Computed values

formula & symmetry & system & theory & work function [eV] \\
\hline
CaFeCoC2 & I-4m2 & (100) surface, 8.5 Å film & r2SCAN+rVV10 & 4.26 \\
La$_{8}$PtAu$_{2}$ intermetallic & C2/m, #12 & (110) surface plane, 5.0 Å slab & PBEsol & 2.70 \\